Computed values

WC gives Li2PbGeS3Se (Cm) (remark: doubtful) a m_h* (harmonic average over directions) of 0.498 m0.